With DFT-HSE06, we obtain for the (001) facet of Ge1 O6 S2 [P2₁/c, No. 14] (top layer a half-occupied layer of O, then S, O, O, Ge, O, O, S and 2 O, from the bulk band edges) an ionization energy of 9.68 eV.
Calculations on the (100) facet of Ag1 S2 Y1 [Pnma, No. 62] (top layer S, then Ag, from the bulk band edges) with DFT-HSE06 yield an ionization energy of 7.06 eV.
With DFT-HSE06, we obtain for the (103) surface of stannite Ag2CdGeSe4 [I-42m] (ending in Ag over Se, from the bulk band edges) an ionization energy of 5.78 eV.
With DFT-HSE06, we obtain for the (10-10) facet of strontium fluorapatite (Sr₅(PO₄)₃F) (top layer SrO₂, then Sr₂O, from the bulk band edges) an ionization energy of 6.91 eV.
Calculations on the (001) facet of Nb1 O4 V1 [C2/m, No. 12] (top layer 2 O, then V, from the bulk band edges) with DFT-HSE06 yield an ionization energy of 6.09 eV.
With r2SCAN+rVV10, we obtain for the (110) facet of Ag1 Al1 S1 Te1 [Cc, No. 9] (top layer S, then Al, from the bulk band edges) an ionization energy of 5.82 eV.
With r2SCAN+rVV10, we obtain for the (010) facet of C₉H₇NaO₇ [P-1, No. 2] (top layer H, then O, from the bulk band edges) an ionization energy of 6.00 eV.
Calculations on the (10-13) facet of Al1 Ge1 Te3 [P-31m, No. 162] (top layer Te, then Te, a half-occupied layer of Ge, Te, Al, Te and Te, from the bulk band edges) with r2SCAN+rVV10 yield an ionization energy of 5.55 eV.
Calculations on the (100) facet of H1 O6 Sr1 Te1 V1 [P2₁/c, No. 14] (top layer O, then VO, from the bulk band edges) with DFT-r2SCAN yield an ionization energy of 8.16 eV.
Calculations on the (110) facet of andalusite (Al₂SiO₅) (top layer 2 O, then a half-occupied layer of Al₂Si₂O₂ and O, from the bulk band edges) with DFT-r2SCAN yield an ionization energy of 9.57 eV.
Calculations on the (100) facet of ordered Hg₀.₅Zn₀.₅Te [P-4m2, No. 115] (top layer a half-occupied layer of ZnTe, then HgTe, from the bulk band edges) with r2SCAN+rVV10 yield an ionization energy of 5.28 eV.
With DFT-HSE06, we obtain for the (100) facet of S3 Sn2 Tl2 [C2/c, No. 15] (top layer a half-occupied layer of S, then TlSn, from the bulk band edges) an ionization energy of 5.22 eV.